We ran PBEsol on HfO₂ (polar orthorhombic, Pca2_1) co-doped with Gd on 12.5% and Ge on 6.25% of cation sites, with charge-compensating vacancies on 3.12% of the O sublattice (mechanically free, single Hf₂₆Gd₄Ge₂O₆₂ SQS, monodomain, long axis as 1, polarization as 3, sign of P taken from the fluorite reference) (remark: not checked against measurements) and found that its stiffness tensor element c11 is 317 GPa, its stiffness tensor element c22 is 343 GPa, its stiffness tensor element c33 is 347 GPa, its stiffness tensor element c23 is 116 GPa, its stiffness tensor element c13 is 106 GPa and its stiffness tensor element c12 is 131 GPa.
We ran r2SCAN on B-doped wurtzite GaN with B on 25% of cation sites (no applied stress, one SQS realization with cell contents Ga₃₆B₁₂N₄₈, uniformly poled (one domain)) (remark: not checked against measurements) and found that its stiffness tensor element c11 is 425 GPa, its stiffness tensor element c12 is 145 GPa, its stiffness tensor element c13 is 106 GPa, its stiffness tensor element c33 is 409 GPa and its stiffness tensor element c44 is 116 GPa.
When cation–anion codoped Pca2₁ Hf₀.₅Zr₀.₅O₂ (La on 3.12% of cation sites, F on 1.56% of anion sites) (mechanically free, single Zr₁₆Hf₁₅LaO₆₃F SQS, monodomain, long axis as 1, polarization as 3, sign of P taken from the fluorite reference) is calculated with r2SCAN (remark: not checked against measurements), the stiffness tensor element c11 is 349 GPa, the stiffness tensor element c22 is 391 GPa, the stiffness tensor element c33 is 380 GPa, the stiffness tensor element c23 is 130 GPa, the stiffness tensor element c13 is 103 GPa and the stiffness tensor element c12 is 137 GPa.
When wurtzite ZnO with Li on 4.17% of the cation sites and B on 4.17% of the cation sites (stress-free, one quasi-random Zn44Li2B2O48 cell, single domain) is calculated with r2SCAN+rVV10 (remark: not checked against measurements), the stiffness tensor element c11 is 207 GPa, the stiffness tensor element c12 is 126 GPa, the stiffness tensor element c13 is 111 GPa, the stiffness tensor element c33 is 221 GPa and the stiffness tensor element c44 is 39 GPa.
When Pca2₁ ZrO₂ with 6.25% Ge on the cation sites (ε_biax = 0%, (111) film, one Zr₃₀Ge₂O₆₄ SQS, monodomain, axes: 1 long, 3 along P (P = 0 in fluorite)) is calculated with PBEsol (remark: not checked against measurements), the stiffness tensor element c11 is 304 GPa, the stiffness tensor element c22 is 359 GPa, the stiffness tensor element c33 is 365 GPa, the stiffness tensor element c23 is 128 GPa, the stiffness tensor element c13 is 99 GPa and the stiffness tensor element c12 is 120 GPa.
We ran r2SCAN on vacancy-compensated Ba-doped Pca2₁ Hf₀.₅Zr₀.₅O₂, Ba on 3.12% of cation sites and vacancies on 1.56% of O sites (ε_biax = -1%, (111) film, one Zr₁₆Hf₁₅BaO₆₃ SQS, monodomain, axes: 1 long, 3 along P (P = 0 in fluorite)) (remark: not checked against measurements) and found that its stiffness tensor element c11 is 379 GPa, its stiffness tensor element c22 is 372 GPa, its stiffness tensor element c33 is 373 GPa, its stiffness tensor element c23 is 123 GPa, its stiffness tensor element c13 is 114 GPa and its stiffness tensor element c12 is 144 GPa.
When wurtzite GaN with Zn on 8.33% of the cation sites and Hf on 8.33% of the cation sites ((0001) film at -2% biaxial strain, one quasi-random Ga40Zn4Hf4N48 cell, single domain) is calculated with PBEsol (remark: not checked against measurements), the stiffness tensor element c11 is 338 GPa, the stiffness tensor element c12 is 156 GPa, the stiffness tensor element c13 is 113 GPa, the stiffness tensor element c33 is 360 GPa and the stiffness tensor element c44 is 74 GPa.
We ran r2SCAN on vacancy-compensated Y-doped Pca2₁ HfO₂, Y on 12.5% of cation sites and vacancies on 3.12% of O sites (ε_biax = 0%, (111) film, one Hf₂₈Y₄O₆₂ SQS, monodomain, axes: 1 long, 3 along P (P = 0 in fluorite)) (remark: not checked against measurements) and found that its stiffness tensor element c11 is 339 GPa, its stiffness tensor element c22 is 384 GPa, its stiffness tensor element c33 is 389 GPa, its stiffness tensor element c23 is 130 GPa, its stiffness tensor element c13 is 109 GPa and its stiffness tensor element c12 is 139 GPa.
When Lu-doped wurtzite GaN with Lu on 16.7% of cation sites (no applied stress, one SQS realization with cell contents Ga₄₀Lu₈N₄₈, uniformly poled (one domain)) is calculated with HSE06 (remark: not checked against measurements), the stiffness tensor element c11 is 304 GPa, the stiffness tensor element c12 is 132 GPa, the stiffness tensor element c13 is 113 GPa, the stiffness tensor element c33 is 294 GPa and the stiffness tensor element c44 is 84 GPa.
We ran PBEsol on Ca-doped wurtzite ZnO with Ca on 8.33% of cation sites ((0001) film, ε_xx = ε_yy = +2%, single SQS cell (Zn₄₄Ca₄O₄₈), single ferroelectric domain) (remark: not checked against measurements) and found that its stiffness tensor element c11 is 186 GPa, its stiffness tensor element c12 is 111 GPa, its stiffness tensor element c13 is 98 GPa, its stiffness tensor element c33 is 149 GPa and its stiffness tensor element c44 is 39 GPa.
We ran r2SCAN+rVV10 on In-Gd co-doped wurtzite AlN with 12.5% In and 12.5% Gd on the cation sites (no applied stress, one SQS realization with cell contents Al₃₆In₆Gd₆N₄₈, uniformly poled (one domain)) (remark: not checked against measurements) and found that its stiffness tensor element c11 is 308 GPa, its stiffness tensor element c12 is 132 GPa, its stiffness tensor element c13 is 114 GPa, its stiffness tensor element c33 is 296 GPa and its stiffness tensor element c44 is 88 GPa.
We ran r2SCAN+rVV10 on Pca2₁ Hf₀.₅Zr₀.₅O₂ with 6.25% Ce on the cation sites (ε_biax = 0%, (111) film, one Hf₁₅Zr₁₅Ce₂O₆₄ SQS, monodomain, axes: 1 long, 3 along P (P = 0 in fluorite)) (remark: not checked against measurements) and found that its stiffness tensor element c11 is 379 GPa, its stiffness tensor element c22 is 395 GPa, its stiffness tensor element c33 is 383 GPa, its stiffness tensor element c23 is 132 GPa, its stiffness tensor element c13 is 116 GPa and its stiffness tensor element c12 is 151 GPa.
When Nd-doped wurtzite GaN with Nd on 16.7% of cation sites (no applied stress, one SQS realization with cell contents Ga₄₀Nd₈N₄₈, uniformly poled (one domain)) is calculated with HSE06 (remark: not checked against measurements), the stiffness tensor element c11 is 276 GPa, the stiffness tensor element c12 is 125 GPa, the stiffness tensor element c13 is 106 GPa, the stiffness tensor element c33 is 289 GPa and the stiffness tensor element c44 is 73 GPa.
When vacancy-compensated Sr-doped Pca2₁ HfO₂, Sr on 3.12% of cation sites and vacancies on 1.56% of O sites (ε_biax = 0%, (111) film, one Hf₃₁SrO₆₃ SQS, monodomain, axes: 1 long, 3 along P (P = 0 in fluorite)) is calculated with LDA (remark: not checked against measurements), the stiffness tensor element c11 is 409 GPa, the stiffness tensor element c22 is 391 GPa, the stiffness tensor element c33 is 384 GPa, the stiffness tensor element c23 is 132 GPa, the stiffness tensor element c13 is 132 GPa and the stiffness tensor element c12 is 163 GPa.
We ran HSE06 on Mg-Hf co-doped wurtzite GaN with 4.17% Mg and 4.17% Hf on the cation sites (no applied stress, one SQS realization with cell contents Ga₄₄Mg₂Hf₂N₄₈, uniformly poled (one domain)) (remark: not checked against measurements) and found that its stiffness tensor element c11 is 346 GPa, its stiffness tensor element c12 is 133 GPa, its stiffness tensor element c13 is 102 GPa, its stiffness tensor element c33 is 363 GPa and its stiffness tensor element c44 is 94 GPa.
We ran r2SCAN+rVV10 on vacancy-compensated Zn-doped Pca2₁ ZrO₂, Zn on 3.12% of cation sites and vacancies on 1.56% of O sites (mechanically free, single Zr₃₁ZnO₆₃ SQS, monodomain, long axis as 1, polarization as 3, sign of P taken from the fluorite reference) (remark: not checked against measurements) and found that its stiffness tensor element c11 is 351 GPa, its stiffness tensor element c22 is 370 GPa, its stiffness tensor element c33 is 370 GPa, its stiffness tensor element c23 is 123 GPa, its stiffness tensor element c13 is 106 GPa and its stiffness tensor element c12 is 136 GPa.